Calculated properties

Formula	Case	Functional	Remark	Vertical ionization energy from occupied level 31 (counted from the HOMO, degenerate levels as one) [eV]
gaseous Ru(C6H6)(cod)	name: (benzene)(1,5-cyclooctadiene)ruthenium	G0W0@ωB97X-D3(BJ)//ωB97X-D3(BJ)	not checked against measurements	26.8